Task: estimate the DFT-PBEsol result for Mg2CuGaS4 (space group I-42m).
Answer: elastic constant C13 59.94 GPa, elastic constant C33 95.60 GPa, elastic constant C44 30.46 GPa, isotropic Poisson ratio (VRH) 0.347, polycrystalline longitudinal sound velocity 5.689 km s⁻¹ and vt (polycrystal) 2.755 km s⁻¹